First-principles data

gaseous MgH(tBu)⁺, doublet, cation of: (tert-butyl)hydridomagnesium by ωB97X-D3(BJ) → ZPE correction 3.367 eV
gaseous GeBrI2⁺, singlet, cation of: bromodiiodogermyl radical by ωB97X-D3(BJ) → ZPE correction 0.076 eV
gaseous CNMe⁻, doublet, in loosely held pieces, anion of: methyl isocyanide by ωB97X-D3(BJ) (remark: the ion is at best metastable) → ZPE correction 0.988 eV, harmonic frequency of the softest vibrational mode 65 cm^-1, highest ν_harm 3269 cm^-1
gaseous WH2Cl2⁻, quartet, anion of: dichlorodihydridotungsten by ωB97X-D3(BJ) → ZPE correction 0.336 eV, highest ν_harm 1936 cm^-1
gaseous ScBr3⁻, doublet, anion of: scandium tribromide by ωB97X-D3(BJ) → ZPE correction 0.061 eV
gaseous CCl2I2⁻, doublet, anion of: dichlorodiiodomethane by ωB97X-D3(BJ) → ZPE correction 0.177 eV, harmonic frequency of the softest vibrational mode 51 cm^-1, highest ν_harm 780 cm^-1
gaseous AsH2(OH), name: hydroxyarsine by ωB97X-D3(BJ) → ZPE correction 0.809 eV, harmonic frequency of the softest vibrational mode 358 cm^-1, highest ν_harm 3887 cm^-1
gaseous TiCl3(OCH2CF3)⁻, doublet, anion of: trichloro(2,2,2-trifluoroethoxo)titanium by ωB97X-D3(BJ) → ZPE correction 1.382 eV
gaseous SnMe2(OH)2⁻, doublet, anion of: dihydroxodimethyltin by ωB97X-D3(BJ) → ZPE correction 2.593 eV
gaseous Fe(CO)3(SMe2)⁻, doublet, anion of: tricarbonyl(dimethyl sulfide)iron by ωB97X-D3(BJ) → ZPE correction 2.776 eV
gaseous GeF(OH)3⁻, doublet, anion of: fluorotrihydroxygermane by ωB97X-D3(BJ) → ZPE correction 1.167 eV, harmonic frequency of the softest vibrational mode 130 cm^-1, highest ν_harm 3881 cm^-1
gaseous TeH(SiH3)⁻, doublet, anion of: hydrido(silyl)tellurium by ωB97X-D3(BJ) → ZPE correction 0.760 eV, harmonic frequency of the softest vibrational mode 128 cm^-1, highest ν_harm 2164 cm^-1
gaseous RhF6⁻, triplet, anion of: rhodium hexafluoride by ωB97X-D3(BJ) → ZPE correction 0.370 eV, harmonic frequency of the softest vibrational mode 178 cm^-1, highest ν_harm 680 cm^-1
gaseous SiH3(OEt), name: ethoxysilane by ωB97X-D3(BJ) → ZPE correction 2.623 eV
gaseous TaF5(NCMe), name: (acetonitrile)pentafluorotantalum by ωB97X-D3(BJ) → ZPE correction 1.601 eV
gaseous CrCl⁺, quintet, cation of: chromium monochloride by ωB97X-D3(BJ) → ZPE correction 0.031 eV, harmonic vibrational wavenumber 503 cm^-1